Simulation summary

| Compound | Symmetry | System | Method | Result |
|---|---|---|---|---|
| CaAg4Zn7In4Te16 | I-4 | spin polarization neglected | HSEsol | density 5.71 g/cm³ |
| Sr-Pd-Ga compound SrPd2Ga5 | Immm | - | r²SCAN | density 7.18 g/cm³; energy above competing phases 37 meV/atom; cohesive energy 3.59 eV/atom; states at Fermi level 0.27 per eV per atom |